First-principles data

Compound, Case, Theory, Remark, Result
"fluorinated α-Al2O3(0001), with 10.2 F per nm²", "ligand transfer F* + TiCl4 → Cl* + TiFCl3, which hands Cl to a top Al atom (originally bonded to 2 O and 2 F), 1.37 nm² cell", r2SCAN+rVV10, the starting site has a lower form, "chlorine-aluminum distance in the transition-state geometry, for the bond that forms 2.12 Å; titanium-fluorine distance in the transition-state geometry, for the bond that forms 1.90 Å; Ti-Cl separation at the saddle point (bond broken in the reaction) 3.33 Å; F-Al separation at the saddle point (bond broken in the reaction) 1.90 Å; lower bound on the magnitude of the transition-state imaginary frequency 25 1/cm"
a-AlF3, "ligand transfer F* + SiHCl(CH3)2 → Cl* + SiHF(CH3)2, which hands Cl to a top Al atom (originally bonded to 5 F), 1.39 nm^2 surface supercell", r2SCAN+rVV10, one site of one small amorphous model, "chlorine-aluminum distance in the transition-state geometry, for the bond that forms 2.28 Å; silicon-fluorine distance in the transition-state geometry, for the bond that forms 1.98 Å; Si-Cl separation at the saddle point (bond broken in the reaction) 2.43 Å; F-Al separation at the saddle point (bond broken in the reaction) 1.78 Å; lower bound on the magnitude of the transition-state imaginary frequency 145 1/cm"